Simulation summary

Formula  Space group  Theory  States at Fermi level [per eV per atom]
orthorhombic Na2Rh3PdB4 (sodium rhodium palladium boride)  C222, orthorhombic  DFT (r2SCAN)  0.19